First-principles data

AuAgSn2(010) surface [P21/m, no. 11], slab thickness = 4.3 Å; PET-OMat-S (machine-learned potential); surface energy: 0.47 J/m²
LaPt2Ge(001) surface [Cmcm, no. 63], slab thickness = 12.5 Å; r²SCAN+rVV10 (remark: doubtful: it includes the strain energy of another functional's geometry); surface energy: 1.31 J/m²
Zr2Co2Al(010) surface [Immm, no. 71], slab thickness = 10.4 Å; EAM (force field); surface energy: 1.55 J/m²
CsRbY2Se4(11-20) surface [P-6m2, no. 187], slab thickness = 10.4 Å; mBEEF (remark: doubtful: it includes the strain energy of another functional's geometry); surface energy: 0.49 J/m²
In2GaPSb2(100) surface [I-4m2, no. 119], slab thickness = 6.6 Å; DFT (PBEsol); surface energy: 0.55 J/m²
HgZn4S2Te3(11-20) surface [R3m, no. 160], slab thickness = 6.2 Å; HSE06 hybrid DFT (remark: doubtful: it includes the strain energy of another functional's geometry); surface energy: 0.18 J/m²
Sr6S5Se [C2/m], (010) surface, 12.7 Å film; PET-OMat-S (machine-learned potential); surface energy: 0.82 J/m²
SrAuBi [P63mc], (11-20) surface, 4.8 Å film; r2SCAN meta-GGA (remark: doubtful: it includes the strain energy of another functional's geometry); surface energy: 0.62 J/m²
Au2InSn(100) surface [Pmmn, no. 59], slab thickness = 4.2 Å; r2SCAN meta-GGA; surface energy: 0.63 J/m²
CsIO3 [Pmn21], (110) surface, 15.0 Å film; r2SCAN meta-GGA; surface energy: 0.26 J/m²
HfZrCS(11-20) surface [R3m, no. 160], slab thickness = 6.7 Å; MACE-MPA-0 (machine-learned potential); surface energy: 1.93 J/m²
CrB-type NbB(100) surface, slab thickness = 6.6 Å; r²SCAN+D3(BJ)-ATM; surface energy: 4.29 J/m²
Ir3Rh [I4/mmm], (100) surface, 3.8 Å film; r²SCAN+rVV10; surface energy: 3.41 J/m²
La3AgO6(110) surface [P2/m, no. 10], slab thickness = 12.7 Å; MACE-MPA-0 (machine-learned potential); surface energy: 0.59 J/m²
BaAl2Te4 [P4/nbm], (101) surface, 7.8 Å film; WC (remark: doubtful: it includes the strain energy of another functional's geometry); surface energy: 0.53 J/m²
TiPtSi2 [Pmn21], (010) surface, 11.1 Å film; BEEF-vdW (remark: doubtful: it includes the strain energy of another functional's geometry); surface energy: 1.59 J/m²